First-principles data

GGA-PBE run on fcc Co, (110) slab, 12.4 Å film finished: density of states within about 0.2 eV of the Fermi level = 1.169 states/eV per atom, spin polarisation near the Fermi level = -76.45 %, largest spin moment on one atom = 1.841 μB
DFT-LDA run on MoSi2-type AlCr2, (100) slab, 8.9 Å film (remark: doubtful) finished: density of states within about 0.2 eV of the Fermi level = 1.009 states/eV per atom